DFT results

Compound, Space group, Functional, B0 [GPa]
Y₆FeSb₂, P6̄2m, DFT-r2SCAN, 61
BaLaTe₄, C2/m, DFT-r2SCAN, 34